Simulation summary

Formula	Space group	System	Functional	Uniaxial stress (+ tensile, − compressive) [GPa]
W3MoO12	Pmm2	+2.4% uniaxial strain along [010], other dimensions held	DFT-PBE	7.404